Simulation summary

| Compound | System | Functional | Remark | Result |
|---|---|---|---|---|
| gas-phase dissociation BMe(OH2)⁺ → B(OH2)⁺ + CH3 | - | ωB97M-V//ωB97X-D3(BJ) | not checked against measurements | dissociation energy D_0 3.60 eV |
| isolated neutral Mo–Cd atom pair | lowest electronic state found | scalar-relativistic r²SCAN | - | energy of the highest occupied orbital at an internuclear distance of 1.4 Å -4.19 eV; energy of the highest occupied orbital at an internuclear distance of 1.5 Å -3.87 eV; energy of the highest occupied orbital at an internuclear distance of 1.6 Å -3.67 eV; energy of the highest occupied orbital at an internuclear distance of 1.8 Å -3.65 eV; energy of the highest occupied orbital at an internuclear distance of 2 Å -3.83 eV; energy of the highest occupied orbital at an internuclear distance of 2.2 Å -3.97 eV |
| bare (100) face of TiN | reaction InCp → In* + C5H5* (InCp = (cyclopentadienyl)indium), 1.16 nm² cell | rev-vdW-DF2//r²SCAN+rVV10 | not checked against measurements | adsorbed-product state energy with respect to the isolated reactants -0.99 eV |
| Mg substituting for one Cu atom in the first layer of the Cu(111) surface | - | rev-vdW-DF2 | this method missed its lab check on pure metals | substitution energy of Mg for Cu relative to bulk Mg and bulk Cu -0.66 eV; segregation energy relative to the equivalent site 4.1 Å below the surface (negative if this site is favored) -0.57 eV |